Within r²SCAN on HSE06 geometries, a Cd atom occupying a Ga lattice site next to the F interstitial (Cd_Ga–Fᵢ) in hexagonal gallium nitride (defect charge -1, electron spin 1/2, point symmetry ~C1) is found to have a total net spin on cadmium atoms of 0.02 electrons, a total net spin on fluorine atoms of 0.04 electrons, a total net spin on gallium atoms of -0.01 electrons and a total net spin on nitrogen atoms of 0.94 electrons.